rVV10 gives rhombohedral Ge₄SF₆ (space group R3, #146) (P = 3 GPa) (remark: without LO-TO splitting) a highest-frequency Γ mode without LO–TO splitting of 423 cm⁻¹.